Relaxed structures from a DFT study of Pt on Ge's site at the 90° Shockley partial in Ge (Fd-3m)

They can include metastable forms and reference structures, such as a clean host or a free molecule. Learned potentials proposed many of the starting structures, and made any amorphous part.

The defect in the dipole's cell (Ge575Pt), relaxed in r2SCAN:
576
Lattice="19.6782 -19.7375 0.0104 21.9969 19.7375 -0.0297 0 0 16.0607" pbc="T T T"
Ge 20.498 -16.854 0.015
Ge 22.78 -16.015 0.014
Ge 15.722 -13.583 0.01
Ge 22.693 -13.555 0.009
Ge 18.041 -12.745 0.012
Ge 24.972 -12.686 0.006
Ge 11.006 -10.309 0.013
Ge 18.017 -10.276 0.008
Ge 24.951 -10.24 0.003
Ge 20.34 -9.452 0.006
Ge 20.378 -6.988 0.006
Ge 27.286 -6.972 -0.004
Ge 15.731 -6.164 0.001
Ge 22.704 -6.161 0.002
Ge 29.594 -6.164 0.02
Ge 8.614 -6.147 0.008
Ge 36.33 -3.809 -0.006
Ge 15.836 -3.692 0.001
Ge 22.817 -3.699 0.001
Ge 29.668 -3.705 0.031
Ge 3.828 -2.877 0.021
Ge 18.209 -2.881 0
Ge 25.152 -2.871 -0.009
Ge 18.525 -0.427 0.007
Ge 1.126 0.416 0.034
Ge 35.49 2.782 -0.002
Ge 7.668 2.921 -0.005
Ge 21.151 2.868 -0.002
Ge 14.354 3.021 0.015
Ge 30.613 3.533 0.005
Ge 23.498 3.699 -0.004
Ge 37.794 3.685 -0.005
Ge 16.657 3.765 0.001
Ge 30.652 6.062 -0.001
Ge 16.719 6.202 0.004
Ge 23.608 6.161 -0.005
Ge 32.992 6.914 -0.013
Ge 19.025 7.004 -0.003
Ge 25.95 6.971 -0.004
Ge 25.981 9.441 -0.005
Ge 12.156 9.467 -0.016
Ge 19.048 9.451 0
Ge 14.456 10.261 0.019
Ge 21.351 10.28 -0.008
Ge 28.315 10.254 0.004
Ge 21.315 12.737 -0.008
Ge 28.291 12.736 -0.007
Ge 16.724 13.497 -0.011
Ge 23.619 13.565 -0.012
Ge 23.522 16.025 -0.012
Ge 18.898 16.832 -0.013
Ge 3.492 -0.412 0.084
Ge 7.947 0.451 0.073
Ge 14.431 12.697 0.051
Ge 31.962 -2.873 0.159
Ge 13.922 0.643 0.273
Ge 32.643 -0.494 0.765
Ge 11.601 0.651 1.304
Ge 34.875 -0.647 1.835
Ge 11.037 3.004 1.841
Ge 12.198 -6.088 1.942
Ge 12.235 -3.58 1.875
Ge 24.347 0.405 1.935
Ge 8.713 7.073 1.937
Ge 17.034 -16.86 2.018
Ge 19.329 -16.018 2.023
Ge 19.228 -13.56 2.016
Ge 26.121 -13.521 1.998
Ge 14.498 -12.805 2.017
Ge 21.531 -12.732 2.014
Ge 14.5 -10.306 2.009
Ge 21.501 -10.274 2.01
Ge 28.378 -10.24 1.982
Ge 16.838 -9.467 2.018
Ge 30.69 -9.485 2.002
Ge 9.838 -9.446 2.022
Ge 23.805 -9.436 2.011
Ge 30.692 -7.063 2.009
Ge 16.877 -6.986 2.02
Ge 23.838 -6.984 2.01
Ge 9.844 -6.931 2.01
Ge 19.222 -6.171 2.015
Ge 26.148 -6.162 2.003
Ge 5.034 -3.688 2.033
Ge 19.333 -3.703 2.018
Ge 26.247 -3.709 2.003
Ge 35.255 -3.042 2.039
Ge 21.684 -2.875 2.006
Ge 28.559 -2.904 2.037
Ge 7.356 -2.827 2.043
Ge 14.679 -2.818 1.986
Ge 21.973 -0.42 1.988
Ge 28.834 -0.442 1.956
Ge 17.49 0.422 2.035
Ge 39.357 0.414 1.984
Ge 4.259 2.889 2.015
Ge 17.715 2.88 2.012
Ge 24.652 2.859 1.993
Ge 34.156 3.508 1.998
Ge 27.042 3.642 1.99
Ge 20.037 3.703 2.007
Ge 6.503 3.772 1.98
Ge 13.267 3.899 1.996
Ge 34.156 6.035 1.993
Ge 27.124 6.124 1.993
Ge 20.144 6.16 2.004
Ge 13.295 6.306 2.008
Ge 29.489 6.904 2.027
Ge 15.605 7.035 2.011
Ge 22.463 6.993 2.001
Ge 29.508 9.417 2.006
Ge 15.609 9.465 2.021
Ge 22.498 9.455 2.002
Ge 17.905 10.274 2.009
Ge 24.819 10.28 1.999
Ge 17.869 12.717 2.01
Ge 24.795 12.747 1.999
Ge 20.153 13.554 2.001
Ge 27.115 13.579 2
Ge 20.054 16.005 1.995
Ge 22.331 16.848 1.993
Ge 22.009 19.31 2
Ge 32.976 -6.258 2.093
Ge 15.175 -0.384 2.082
Ge 4.666 0.436 2.091
Ge 31.695 2.747 2.099
Ge 32.97 -3.827 2.154
Ge 7.08 -0.354 2.198
Ge 31.123 0.334 2.464
Ge 11.739 -0.355 3.608
Ge 11.131 -2.766 3.91
Ge 27.674 0.375 3.934
Ge 35.829 0.36 3.881
Ge 9.881 3.857 3.862
Ge 9.868 6.281 3.921
Ge 20.505 -16.851 4.031
Ge 22.784 -16.009 4.032
Ge 15.726 -13.584 4.02
Ge 22.685 -13.558 4.022
Ge 18.046 -12.75 4.023
Ge 24.973 -12.726 4.016
Ge 11.006 -10.308 4.026
Ge 18.021 -10.284 4.02
Ge 24.938 -10.281 4.014
Ge 20.342 -9.459 4.019
Ge 27.23 -9.461 3.997
Ge 13.334 -9.433 4.007
Ge 20.379 -6.997 4.018
Ge 27.238 -7.033 4.008
Ge 13.353 -6.927 3.985
Ge 29.548 -6.298 4.012
Ge 22.699 -6.165 4.015
Ge 8.683 -6.059 4.029
Ge 15.715 -6.132 4.026
Ge 29.578 -3.891 4.023
Ge 22.806 -3.707 4.011
Ge 15.791 -3.65 4.033
Ge 8.67 -3.534 4.023
Ge 3.8 -2.886 4.031
Ge 18.187 -2.865 4.027
Ge 25.128 -2.883 4.005
Ge 3.469 -0.422 4.038
Ge 25.356 -0.425 3.983
Ge 38.215 -0.437 3.964
Ge 1.14 0.424 4.014
Ge 20.87 0.415 4.028
Ge 28.158 2.811 4.033
Ge 35.49 2.825 3.981
Ge 14.29 2.91 3.98
Ge 21.159 2.87 4.012
Ge 7.615 3.019 4.014
Ge 16.603 3.71 4.016
Ge 23.506 3.699 3.999
Ge 37.809 3.685 3.99
Ge 16.696 6.164 4.016
Ge 23.617 6.166 4.002
Ge 32.996 6.918 4.007
Ge 19.007 6.979 4.011
Ge 25.961 6.981 3.996
Ge 12.156 7.074 4.013
Ge 19.037 9.43 4.011
Ge 12.152 9.494 4.019
Ge 25.999 9.461 4
Ge 14.465 10.249 4.036
Ge 21.339 10.268 4.01
Ge 28.338 10.292 4.006
Ge 21.307 12.726 4.008
Ge 28.338 12.791 4
Ge 16.73 13.507 4.035
Ge 23.608 13.554 4.005
Ge 23.504 16.012 4
Ge 18.914 16.844 4.01
Ge 36.357 -3.794 4.063
Ge 18.499 -0.411 4.083
Ge 14.034 0.446 4.063
Ge 30.6 3.57 4.134
Ge 30.641 6.077 4.071
Ge 14.452 12.673 4.066
Ge 31.809 -2.995 4.181
Ge 8.043 0.629 4.302
Ge 31.223 -0.652 4.749
Ge 10.355 0.641 5.342
Ge 28.906 -0.645 5.764
Ge 10.917 2.983 5.87
Ge 17.015 -16.864 6.037
Ge 19.316 -16.028 6.039
Ge 19.22 -13.567 6.035
Ge 26.117 -13.509 6.039
Ge 14.55 -12.744 6.027
Ge 21.524 -12.742 6.033
Ge 14.526 -10.266 6.014
Ge 21.49 -10.284 6.03
Ge 28.383 -10.255 6
Ge 23.793 -9.456 6.022
Ge 30.683 -9.459 6.035
Ge 9.837 -9.446 6.034
Ge 16.859 -9.448 6.025
Ge 16.892 -6.978 6.022
Ge 23.817 -7.009 6.024
Ge 30.682 -7.037 6.042
Ge 9.845 -6.939 6.033
Ge 19.234 -6.167 6.024
Ge 26.122 -6.204 6.016
Ge 12.194 -6.092 6.009
Ge 26.183 -3.768 6.019
Ge 5.015 -3.709 6.028
Ge 19.345 -3.706 6.023
Ge 12.223 -3.588 5.985
Ge 28.485 -3.025 6.005
Ge 21.692 -2.874 6.021
Ge 35.179 -2.928 6.031
Ge 7.317 -2.823 6.021
Ge 34.914 -0.456 5.968
Ge 21.979 -0.421 6.028
Ge 24.308 0.424 6.005
Ge 39.369 0.413 5.968
Ge 4.263 2.9 6.029
Ge 17.701 2.873 6.027
Ge 24.626 2.876 6.016
Ge 13.228 3.745 5.997
Ge 20.032 3.695 6.019
Ge 26.997 3.688 6.012
Ge 34.314 3.662 6.023
Ge 6.513 3.793 6.043
Ge 34.228 6.139 6.011
Ge 13.263 6.192 6.005
Ge 20.141 6.156 6.018
Ge 27.104 6.158 6.013
Ge 8.727 7.049 5.956
Ge 15.572 6.989 6.025
Ge 22.464 6.983 6.013
Ge 29.456 6.969 6.038
Ge 15.594 9.429 6.039
Ge 22.498 9.445 6.014
Ge 29.495 9.456 6.021
Ge 17.899 10.238 6.023
Ge 24.819 10.267 6.012
Ge 17.878 12.677 6.024
Ge 24.788 12.735 6.009
Ge 20.153 13.553 6.017
Ge 27.107 13.561 6.009
Ge 20.069 16.01 6.016
Ge 22.347 16.852 6.014
Ge 22.048 19.319 5.998
Ge 32.983 -6.27 6.082
Ge 32.961 -3.85 6.133
Ge 14.636 -2.815 6.067
Ge 6.797 -0.383 6.131
Ge 4.49 0.431 6.074
Ge 17.324 0.428 6.096
Ge 31.989 2.8 6.12
Ge 14.896 -0.347 6.203
Ge 32.636 0.389 6.413
Ge 10.226 -0.389 7.621
Ge 27.908 0.353 7.838
Ge 10.854 -2.802 7.917
Ge 9.884 3.844 7.912
Ge 22.779 -16.017 8.046
Ge 15.73 -13.568 8.043
Ge 22.69 -13.558 8.041
Ge 18.048 -12.739 8.045
Ge 24.969 -12.691 8.037
Ge 11.008 -10.299 8.044
Ge 18.02 -10.271 8.04
Ge 24.945 -10.248 8.033
Ge 13.345 -9.456 8.024
Ge 20.342 -9.45 8.038
Ge 27.247 -9.43 8.008
Ge 13.379 -6.967 8.001
Ge 20.376 -6.987 8.038
Ge 27.271 -6.99 8.024
Ge 15.734 -6.16 8.033
Ge 22.701 -6.161 8.034
Ge 29.579 -6.19 8.045
Ge 8.614 -6.145 8.038
Ge 36.333 -3.8 8.011
Ge 8.53 -3.667 8.028
Ge 15.838 -3.689 8.034
Ge 22.808 -3.7 8.034
Ge 29.616 -3.744 8.05
Ge 18.212 -2.879 8.033
Ge 25.139 -2.874 8.023
Ge 18.528 -0.426 8.042
Ge 25.499 -0.427 7.951
Ge 38.337 -0.437 8
Ge 20.865 0.415 8.024
Ge 36.031 0.375 7.957
Ge 28.197 2.82 7.975
Ge 35.517 2.816 8.037
Ge 7.667 2.92 8.026
Ge 21.148 2.868 8.03
Ge 14.354 3.021 8.046
Ge 30.61 3.602 8.036
Ge 23.492 3.7 8.026
Ge 37.82 3.702 8.029
Ge 16.657 3.765 8.033
Ge 30.642 6.099 8.024
Ge 16.719 6.202 8.034
Ge 23.606 6.162 8.025
Ge 9.861 6.267 7.965
Ge 32.996 6.933 8.016
Ge 12.159 7.041 8.008
Ge 19.026 7.002 8.03
Ge 25.946 6.976 8.025
Ge 19.049 9.448 8.033
Ge 25.98 9.445 8.024
Ge 12.157 9.464 8.016
Ge 14.46 10.25 8.049
Ge 21.351 10.28 8.025
Ge 28.313 10.263 8.033
Ge 21.317 12.737 8.025
Ge 28.29 12.741 8.023
Ge 16.726 13.503 8.016
Ge 23.62 13.565 8.022
Ge 23.524 16.025 8.023
Ge 18.901 16.833 8.017
Ge 20.498 -16.855 8.05
Ge 3.83 -2.878 8.056
Ge 3.49 -0.413 8.124
Ge 1.122 0.415 8.081
Ge 7.947 0.45 8.104
Ge 14.441 12.68 8.078
Ge 31.931 -2.997 8.172
Ge 13.924 0.642 8.304
Ge 32.495 -0.65 8.663
Ge 11.602 0.651 9.335
Ge 34.774 -0.637 9.781
Ge 12.235 -3.578 9.906
Ge 11.038 3.004 9.872
Ge 26.121 -13.522 10.029
Ge 14.498 -12.802 10.049
Ge 21.53 -12.732 10.046
Ge 14.5 -10.303 10.04
Ge 21.501 -10.274 10.042
Ge 28.376 -10.243 10.012
Ge 30.687 -9.488 10.033
Ge 23.804 -9.436 10.042
Ge 30.685 -7.065 10.04
Ge 23.837 -6.984 10.041
Ge 9.845 -6.93 10.042
Ge 19.224 -6.169 10.049
Ge 26.147 -6.162 10.031
Ge 12.199 -6.086 9.974
Ge 26.245 -3.709 10.032
Ge 35.228 -3.026 10.034
Ge 21.687 -2.874 10.043
Ge 14.68 -2.817 10.018
Ge 21.981 -0.419 10.028
Ge 28.778 -0.438 9.96
Ge 24.358 0.407 9.981
Ge 39.332 0.41 10.047
Ge 4.26 2.889 10.047
Ge 17.715 2.881 10.045
Ge 24.652 2.862 10.019
Ge 34.156 3.52 10.029
Ge 20.038 3.702 10.041
Ge 27.04 3.651 10.009
Ge 6.504 3.772 10.011
Ge 13.267 3.899 10.027
Ge 34.154 6.044 10.02
Ge 27.123 6.131 10.019
Ge 20.145 6.159 10.037
Ge 13.296 6.306 10.04
Ge 15.606 7.035 10.044
Ge 22.465 6.992 10.034
Ge 8.713 7.071 9.968
Ge 29.504 9.429 10.036
Ge 22.5 9.454 10.034
Ge 17.904 10.277 10.04
Ge 24.821 10.279 10.031
Ge 17.866 12.721 10.039
Ge 24.796 12.746 10.031
Ge 20.152 13.556 10.034
Ge 27.117 13.578 10.033
Ge 20.049 16.007 10.029
Ge 22.327 16.848 10.029
Ge 17.033 -16.861 10.059
Ge 19.329 -16.019 10.058
Ge 19.227 -13.561 10.051
Ge 16.839 -9.466 10.05
Ge 9.838 -9.442 10.053
Ge 16.878 -6.985 10.052
Ge 32.978 -6.294 10.121
Ge 5.036 -3.689 10.067
Ge 19.335 -3.701 10.053
Ge 28.556 -2.901 10.062
Ge 7.357 -2.827 10.075
Ge 15.177 -0.384 10.115
Ge 4.67 0.437 10.124
Ge 17.492 0.423 10.069
Ge 31.682 2.791 10.108
Ge 29.483 6.927 10.051
Ge 15.61 9.464 10.055
Ge 21.995 19.309 10.05
Ge 32.971 -3.874 10.175
Ge 7.083 -0.354 10.23
Ge 31.066 0.381 10.302
Ge 11.739 -0.355 11.638
Ge 11.13 -2.766 11.941
Ge 35.658 0.311 11.941
Ge 9.883 3.856 11.894
Ge 24.977 -12.718 12.047
Ge 24.945 -10.27 12.045
Ge 13.332 -9.437 12.039
Ge 27.239 -9.446 12.027
Ge 20.381 -6.998 12.05
Ge 27.253 -7.01 12.038
Ge 13.352 -6.929 12.016
Ge 29.564 -6.264 12.043
Ge 22.703 -6.162 12.048
Ge 22.818 -3.704 12.046
Ge 25.146 -2.878 12.042
Ge 25.396 -0.424 12.025
Ge 38.121 -0.444 12.005
Ge 1.145 0.425 12.047
Ge 27.727 0.385 11.994
Ge 28.162 2.829 12.046
Ge 35.454 2.794 12.02
Ge 14.29 2.911 12.011
Ge 21.164 2.869 12.043
Ge 7.617 3.019 12.045
Ge 16.603 3.711 12.048
Ge 23.512 3.697 12.031
Ge 37.782 3.663 12.022
Ge 16.697 6.166 12.049
Ge 23.621 6.164 12.034
Ge 9.869 6.282 11.953
Ge 32.99 6.91 12.039
Ge 19.008 6.981 12.042
Ge 25.965 6.979 12.028
Ge 12.156 7.075 12.044
Ge 19.037 9.432 12.041
Ge 26.001 9.459 12.032
Ge 21.34 10.269 12.042
Ge 28.34 10.289 12.04
Ge 21.306 12.726 12.04
Ge 28.339 12.789 12.035
Ge 23.609 13.553 12.036
Ge 23.503 16.01 12.033
Ge 18.895 16.848 12.038
Ge 20.507 -16.849 12.065
Ge 22.786 -16.006 12.064
Ge 15.712 -13.602 12.053
Ge 22.689 -13.553 12.054
Ge 18.034 -12.76 12.055
Ge 11.005 -10.313 12.056
Ge 18.017 -10.29 12.052
Ge 20.34 -9.462 12.05
Ge 8.683 -6.06 12.06
Ge 15.714 -6.134 12.057
Ge 29.616 -3.841 12.052
Ge 36.333 -3.778 12.073
Ge 15.791 -3.65 12.064
Ge 8.671 -3.535 12.054
Ge 3.8 -2.888 12.063
Ge 18.186 -2.865 12.06
Ge 3.472 -0.422 12.07
Ge 18.502 -0.411 12.117
Ge 14.033 0.447 12.094
Ge 20.876 0.414 12.065
Ge 30.636 6.083 12.086
Ge 12.151 9.497 12.051
Ge 14.464 10.248 12.071
Ge 14.446 12.673 12.107
Ge 16.718 13.517 12.058
Ge 31.86 -2.955 12.177
Ge 30.59 3.579 12.166
Ge 8.048 0.631 12.332
Ge 31.439 -0.508 12.564
Ge 10.358 0.642 13.373
Ge 29.079 -0.58 13.794
Ge 10.919 2.985 13.902
Ge 14.512 -10.289 14.044
Ge 28.382 -10.25 14.031
Ge 26.145 -6.176 14.048
Ge 12.192 -6.096 14.04
Ge 12.222 -3.589 14.015
Ge 28.551 -2.963 14.045
Ge 24.333 0.418 14.043
Ge 39.343 0.404 13.981
Ge 24.635 2.873 14.047
Ge 13.229 3.746 14.028
Ge 20.035 3.695 14.048
Ge 27.006 3.681 14.043
Ge 34.194 6.081 14.043
Ge 13.264 6.193 14.036
Ge 20.142 6.157 14.049
Ge 27.108 6.151 14.046
Ge 22.466 6.982 14.044
Ge 8.727 7.052 13.987
Ge 22.499 9.445 14.045
Ge 24.821 10.265 14.042
Ge 17.871 12.686 14.048
Ge 24.789 12.732 14.04
Ge 20.149 13.553 14.045
Ge 27.108 13.559 14.041
Ge 20.057 16.01 14.044
Ge 22.337 16.851 14.041
Ge 22.034 19.318 14.017
Ge 17.004 -16.87 14.066
Ge 19.308 -16.031 14.068
Ge 19.218 -13.569 14.065
Ge 26.119 -13.506 14.069
Ge 14.522 -12.779 14.058
Ge 21.525 -12.739 14.063
Ge 21.496 -10.279 14.06
Ge 9.837 -9.453 14.066
Ge 16.848 -9.462 14.056
Ge 30.68 -9.455 14.065
Ge 23.802 -9.445 14.052
Ge 16.887 -6.988 14.052
Ge 23.835 -6.993 14.055
Ge 30.677 -7.029 14.075
Ge 9.844 -6.943 14.064
Ge 32.968 -6.252 14.116
Ge 19.231 -6.173 14.055
Ge 5.017 -3.71 14.059
Ge 19.345 -3.709 14.053
Ge 26.236 -3.731 14.051
Ge 35.173 -2.953 14.072
Ge 21.695 -2.875 14.052
Ge 7.319 -2.823 14.05
Ge 14.634 -2.817 14.097
Ge 34.714 -0.51 14.065
Ge 21.995 -0.423 14.062
Ge 4.498 0.433 14.101
Ge 17.32 0.428 14.125
Ge 31.909 2.626 14.102
Ge 4.265 2.902 14.059
Ge 17.703 2.873 14.057
Ge 34.235 3.573 14.055
Ge 6.515 3.795 14.073
Ge 29.466 6.947 14.073
Ge 15.572 6.991 14.057
Ge 15.593 9.432 14.074
Ge 29.498 9.443 14.056
Ge 17.896 10.244 14.05
Ge 32.941 -3.822 14.178
Ge 6.801 -0.382 14.16
Ge 14.893 -0.347 14.233
Pt 32.453 0.285 14.546
Ge 10.226 -0.388 15.651
Ge 10.854 -2.804 15.947
Ge 27.969 0.348 15.875
Ge 9.885 3.845 15.942
Ge 27.254 -9.418 16.039
Ge 13.377 -6.972 16.03
Ge 25.539 -0.429 15.988
Ge 38.32 -0.442 16.01
Ge 35.993 0.343 15.973
Ge 20.861 0.415 16.047
Ge 28.198 2.815 16.018
Ge 9.861 6.269 15.995
Ge 12.159 7.043 16.037
Ge 13.341 -9.465 16.053
Ge 8.53 -3.667 16.058
